First-principles data

electron-induced fragmentation of gas-phase HfH into H⁺, a neutral hafnium atom and 2 outgoing electrons by ωB97M-V//ωB97X-D3(BJ) (remark: not checked against measurements; an atom's spin-orbit lowering may be too small) => thermochemical threshold at 0 K 16.21 eV
the gas-phase dissociative ionization e⁻ + InMe2(nBu) → InMe(nBu)⁺ + CH3 + 2 e⁻ by ωB97M-V//ωB97X-D3(BJ) (remark: not checked against measurements) => thermochemical threshold at 0 K 8.27 eV
gas-phase ion-pair formation e⁻ + MoCp2H2 → MoCp2H⁺ + H⁻ + e⁻ by r2SCAN-D4//ωB97X-D3(BJ) (remark: not checked against measurements) => thermochemical threshold at 0 K 8.10 eV
the gas-phase dissociative electron attachment e⁻ + SiF3(NiPr2) → SiF3 + NiPr2⁻ by r2SCAN-D4//ωB97X-D3(BJ) (remark: not checked against measurements) => thermochemical threshold at 0 K 3.50 eV
gas-phase electron-impact dissociative ionization e + CHF2CF2CH2F → CHF2CF2CHF⁺ + H + 2e, parent molecule: 1,1,2,2,3-pentafluoropropane by PBE0-D3(BJ)//ωB97X-D3(BJ) => thermochemical threshold at 0 K 13.32 eV
gas-phase electron-impact dissociative ionization WCl5(NH2) + e⁻ → NH2⁺ + WCl5 + 2e⁻ by B2GP-PLYP-D3(BJ)//ωB97X-D3(BJ) (remark: not checked against measurements) => thermochemical threshold at 0 K 13.55 eV
the gas-phase ion-pair formation e⁻ + ZrCp(OH)3 → Zr(OH)3⁺ + Cp⁻ + e⁻ by r2SCAN-D4//ωB97X-D3(BJ) (remark: not checked against measurements) => thermochemical threshold at 0 K 8.43 eV
the gas-phase dissociative ionization e⁻ + MeNHNH2 → NHMe⁺ (rearranged) + NH2 + 2 e⁻, parent molecule: methylhydrazine by r2SCAN-D4//ωB97X-D3(BJ) => thermochemical threshold at 0 K 8.56 eV
the gas-phase ion-pair formation e⁻ + Ru(C2H4)(CO)4 → Ru(C2H4)(CO)3⁻ + CO⁺ + e⁻ by B2GP-PLYP-D3(BJ)//ωB97X-D3(BJ) (remark: not checked against measurements) => thermochemical threshold at 0 K 13.77 eV
gas-phase dissociative electron attachment e⁻ + Ir(EtCp)(cod) → Ir(cod)⁻ + EtCp, cod: 1,5-cyclooctadiene by r2SCAN-D4//ωB97X-D3(BJ) (remark: not checked against measurements) => thermochemical threshold at 0 K 4.23 eV
electron-impact ion-pair formation from gas-phase LaO(OH) yielding LaO⁺ and OH⁻ by PBE0-D3(BJ)//ωB97X-D3(BJ) (remark: not checked against measurements) => thermochemical threshold at 0 K 8.31 eV
gas-phase electron-impact dissociative ionization e + LaCl3(OH2) → LaCl2(OH2)⁺ + Cl + 2e by CCSD(T)//ωB97X-D3(BJ) (remark: not checked against measurements) => thermochemical threshold at 0 K 10.78 eV
gas-phase dissociative ionization e⁻ + TiCp(OMe) → Ti(OMe)⁺ + Cp + 2 e⁻ by ωB97M-V//ωB97X-D3(BJ) (remark: not checked against measurements) => thermochemical threshold at 0 K 10.62 eV
electron-impact ion-pair formation from gas-phase Co(CO)(NO)(PH3) yielding Co(CO)(PH3)⁺ and NO⁻ by CCSD(T)//ωB97X-D3(BJ) (remark: not checked against measurements; some of this molecule's thresholds have a large triples correction) => thermochemical threshold at 0 K 8.23 eV
Cl atom elimination from CClBrI upon gas-phase electron capture to leave the CBrI⁻ anion by B2GP-PLYP-D3(BJ)//ωB97X-D3(BJ) (remark: not checked against measurements) => thermochemical threshold at 0 K 0.96 eV
gas-phase dissociative electron attachment e⁻ + TiF2(NMe2)2 → TiF(NMe2)2 + F⁻ by ωB97M-V//ωB97X-D3(BJ) (remark: not checked against measurements) => thermochemical threshold at 0 K 2.65 eV
the gas-phase dissociative electron attachment e⁻ + Si(iBu)F2 → Si(iBu)F + F⁻ by PBE0-D3(BJ)//ωB97X-D3(BJ) (remark: not checked against measurements) => thermochemical threshold at 0 K 1.99 eV
gas-phase electron-impact dissociative ionization e + TiClBr → TiBr⁺ + Cl + 2e by r2SCAN-D4//ωB97X-D3(BJ) (remark: not checked against measurements; an electronic state is unsure) => thermochemical threshold at 0 K 12.02 eV
the gas-phase dissociative ionization e⁻ + Al(SiH3)Cl2 → AlCl2 + SiH3⁺ + 2 e⁻ by ωB97M-V//ωB97X-D3(BJ) (remark: not checked against measurements) => thermochemical threshold at 0 K 11.04 eV
gas-phase ion-pair dissociation e⁻ + Si(CF3)F → Si(CF3)⁺ (rearranged) + F⁻ + e⁻ by B2GP-PLYP-D3(BJ)//ωB97X-D3(BJ) (remark: not checked against measurements) => thermochemical threshold at 0 K 9.39 eV
dissociative electron attachment to gas-phase SF4Cl yielding Cl⁻ and SF4 by B2GP-PLYP-D3(BJ)//ωB97X-D3(BJ) (remark: not checked against measurements) => thermochemical threshold at 0 K -3.36 eV
the gas-phase dissociative electron attachment e⁻ + AlOF2 → AlOF + F⁻ by ωB97M-V//ωB97X-D3(BJ) (remark: not checked against measurements) => thermochemical threshold at 0 K 1.64 eV
gas-phase electron-impact dissociative ionization Pt(CO)3(PH3) + e⁻ → PH3⁺ + Pt(CO)3 + 2e⁻ by ωB97M-V//ωB97X-D3(BJ) (remark: not checked against measurements) => thermochemical threshold at 0 K 10.49 eV
gas-phase dissociative electron attachment e⁻ + MoO(acac)2 → MoO(acac) + acac⁻, acac: acetylacetonato by B2GP-PLYP-D3(BJ)//ωB97X-D3(BJ) (remark: not checked against measurements; a ground state's spin is unsure) => thermochemical threshold at 0 K 1.70 eV
gas-phase dissociative electron attachment e⁻ + InMe2(nBu) → InMe2 + nBu⁻ by PBE0-D3(BJ)//ωB97X-D3(BJ) (remark: not checked against measurements) => thermochemical threshold at 0 K 2.58 eV
gas-phase electron-impact dissociative ionization Ir(OAc) + e⁻ → OAc⁺ (rearranged) + Ir + 2e⁻ by ωB97M-V//ωB97X-D3(BJ) (remark: not checked against measurements; a ground state's spin is unsure) => thermochemical threshold at 0 K 10.88 eV
gas-phase EI fragmentation pathway BF2(NH2) + e⁻ → BF(NH2) + F⁺ + 2e⁻ by CCSD(T)//ωB97X-D3(BJ) (remark: not checked against measurements) => thermochemical threshold at 0 K 24.64 eV
electron-impact ion-pair formation from gas-phase C2F3Cl yielding CFCl⁺ and CF2⁻, parent molecule: chlorotrifluoroethylene by r2SCAN-D4//ωB97X-D3(BJ) (remark: not checked against measurements) => thermochemical threshold at 0 K 13.13 eV
the gas-phase dissociative ionization e⁻ + IrO(OH) → Ir(OH) + O⁺ + 2 e⁻ by r2SCAN-D4//ωB97X-D3(BJ) (remark: not checked against measurements; includes a large, rough spin-orbit shift) => thermochemical threshold at 0 K 19.78 eV
formation of the SiHClI⁺/F⁻ ion pair in electron collisions with free SiHFClI molecules by CCSD(T)//ωB97X-D3(BJ) (remark: not checked against measurements) => thermochemical threshold at 0 K 10.70 eV
gas-phase dissociative electron attachment e⁻ + ZrCpCl → ZrCl⁻ + Cp by r2SCAN-D4//ωB97X-D3(BJ) (remark: not checked against measurements) => thermochemical threshold at 0 K 3.85 eV
gas-phase dissociative electron attachment e⁻ + PH2(SMe) → PH(SMe) + H⁻ by B2GP-PLYP-D3(BJ)//ωB97X-D3(BJ) (remark: not checked against measurements) => thermochemical threshold at 0 K 2.53 eV